DFT results

| Compound | Symmetry | System | Functional | Result |
|---|---|---|---|---|
| orthorhombic KCo2Al8Si | #65 | - | r²SCAN | bulk modulus 89 GPa |
| rhombohedral InAlO3 | #161 | - | r²SCAN | formation energy -2.5 eV/atom |
| orthorhombic KNbO2F2 | #40 | - | r²SCAN | bulk modulus 51 GPa |
| Sn2Ge | P42/ncm | temperature: 300 | Boltzmann equation in PET-MAD, on a structure that the potential relaxed and DFT didn't | proportion of lattice thermal conductivity due to interband phonon tunnelling at room temperature (Boltzmann transport, machine-learned interatomic potential) 0.74 %; proportion of heat-carrying phonon scattering due to 4-phonon interactions at room temperature (Peierls-Boltzmann equation, machine-learning force field) 12.3 %; Λ_50 at room temperature (phonon BTE, MLIP) 305.6 nm; a-axis lattice thermal conductivity at room temperature (BTE, machine-learned potential) 12.53 W/mK; b-axis lattice thermal conductivity at room temperature (machine-learned interatomic potential, phonon BTE) 12.53 W/mK; lattice thermal conductivity κ_L in the c direction at room temperature from the phonon BTE with a machine learning interatomic potential 10.18 W/mK |